Computed values

Compound	Space group	Method	ρ × λ parallel to the c axis [10⁻¹⁶ Ω m²]
CuInAu2Sn2	R3m	r²SCAN	14.17